Al$_4$FeOs(101) (I4$_1$/amd, tetragonal), no spin
functional: r²SCAN
remark: may be polar
surface formation energy: 2.39 J m-2